Calculated properties

compound, symmetry, theory, remark, magnetic moment [μB/atom]
Nb4AlC2, Cmcm, r2SCAN meta-GGA, -, 0.00
Fe4Pt4Ge, I4/mmm, r2SCAN meta-GGA, -, 1.44
Sr2Ca3F10, "R-3m, rhombohedral", r2SCAN meta-GGA, -, 0.00
Ac2CuO4, "Pbcm, orthorhombic", r2SCAN meta-GGA, -, 0.00
Y3WO7, "Cmcm, orthorhombic", r2SCAN+U, the magnetic order is undecided, 0.09
MgSnF6 (magnesium hexafluorostannate), "R-3, rhombohedral", r2SCAN+rVV10, -, 0.00
Rh2GaBi, "P4/nmm, tetragonal", r2SCAN meta-GGA, -, 0.00
AgAl3V2O10, R-3m, r2SCAN+rVV10, -, 0.00
NaCa12Sn4SbTe18, "Cm, monoclinic", r2SCAN meta-GGA, -, 0.00
BaPrAlTiO6, "P21/m, monoclinic", r2SCAN meta-GGA, 4f moments left out, 0.00
Na2Mg5HfTa4Ru4, "P4mm, tetragonal", DFT (PBEsol), -, 0.00
Ba5Ru2O10, "P63/mmc, hexagonal", r2SCAN meta-GGA, -, 0.00
MoN2 (molybdenum dinitride), "R-3m, rhombohedral", r2SCAN+rVV10, -, 0.00
TiSiAs, "P4/nmm, tetragonal", DFT (PBEsol), -, 0.00
PrCoGe, "P4/nmm, tetragonal", r2SCAN meta-GGA, 4f moments left out, 0.00
K12BiNb3O16, R3m, r2SCAN meta-GGA, -, 0.00
Tl2LaP2S7, "C2/m, monoclinic", r2SCAN+rVV10, -, 0.00
TaRe2C, I4/mmm, r2SCAN meta-GGA, -, 0.00
Zn2AlAsSe2, "Imm2, orthorhombic", r2SCAN meta-GGA, -, 0.00
CsZr18Se20, "Pmm2, orthorhombic", r2SCAN meta-GGA, -, 0.00
Gd7Cu16HfO32, P1, r2SCAN+U, the magnetic order is undecided, 1.04
B-type samarium(III) oxide, -, r2SCANh, 4f moments left out, 0.00
Ca12Gd5ZrTiTa5O36, "P-1, triclinic", r2SCAN meta-GGA, the magnetic order is undecided, 0.58
Ti12Pt2Au4C9, "R-3m, rhombohedral", r2SCAN meta-GGA, -, 0.00